Simulation summary

Task: estimate the HSE result for the Ba-Cu pair (Ba_{Hf}–Cu_{i}) in monoclinic HfO2 (charge 0, spin 1/2, about C1 symmetry, nucleus: Hf with 7 O at 2.05 to 2.30 Å, 3.8 Å from the atom with the most spin) (remark: hardly checked against measurements for such a metal; the isotropic part lacks core polarization).
Answer: principal component of A(¹⁷⁷Hf) with the smallest absolute value 4.32 MHz, ¹⁷⁷Hf A-tensor eigenvalue of intermediate magnitude 4.36 MHz and principal component of A(¹⁷⁷Hf) with the largest absolute value 7.32 MHz